When InSb (F-43m) at a substitutional Mg doping level of 2.3×10²⁰ cm⁻³ (In-site dopant fraction x = 1.56%) (neutral dopants in a periodic supercell, lattice constants fixed at the undoped r2SCAN+rVV10 values, without SOC) is calculated with TASK on r2SCAN geometries (remark: not checked against measurements), the calculated forbidden energy gap of the dopant-free host is 0.403 eV.

We ran r2SCAN on GaAlAs2 (P-4m2) with C on 3.12% of the Al sites (3.4×10²⁰ cm⁻³) (ordered alloy, periodic array of neutral dopants, at the undoped r2SCAN lattice, no spin-orbit coupling) (remark: not checked against measurements) and found that its calculated forbidden energy gap of the dopant-free host is 1.448 eV.

When InGaZnO₄:Ge (R3m, 25% substitution on the Zn site, [Ge] = 3.1×10²¹ cm⁻³) (crystal with separate Ga and Zn layers, neutral dopants in a periodic supercell, undoped r2SCAN lattice parameters, C_s site symmetry, without SOC) is calculated with HSE06 on r2SCAN geometries (remark: not checked against measurements), the calculated forbidden energy gap of the dopant-free host is 2.996 eV.

We ran LAK on r2SCAN geometries on Ce-doped Zn₂SnO₄ (P₄₁₂₂), 6.25% Ce_Zn, 1.5×10²¹ cm⁻³ (uncharged dopants in a regular array, each next to 4 oxygen atoms, r2SCAN lattice as before doping, point symmetry 2 at the dopant, SOC ignored) (remark: not checked against measurements) and found that its calculated forbidden energy gap of the dopant-free host is 2.263 eV.

We ran HSE06 on r2SCAN geometries on SiGe (F-43m) at a substitutional Mg doping level of 7.3×10²⁰ cm⁻³ (Si-site dopant fraction x = 3.12%) (ordered alloy, periodic dopants in charge state q = 0, undoped lattice parameters from r2SCAN, w/o SOC) (remark: not checked against measurements) and found that its calculated forbidden energy gap of the dopant-free host is 1.091 eV.

We ran LAK on r2SCAN geometries on InGaZnO₄:I (R3m, 6.25% substitution on the O site, [I] = 3.1×10²¹ cm⁻³) (Ga, Zn in separate layers, ordered array of neutral dopants, site adjacent to 1 Ga and 3 Zn atoms, undoped-host r2SCAN cell, SOC off) (remark: not checked against measurements) and found that its calculated forbidden energy gap of the dopant-free host is 1.981 eV.

We ran TASK on r2SCAN geometries on AlSb (F-43m) at a substitutional Te doping level of 2.7×10²⁰ cm⁻³ (Sb-site dopant fraction x = 1.56%) (neutral dopants in a periodic supercell, lattice constants fixed at the undoped r2SCAN+rVV10 values, without SOC) (remark: not checked against measurements) and found that its calculated forbidden energy gap of the dopant-free host is 2.083 eV.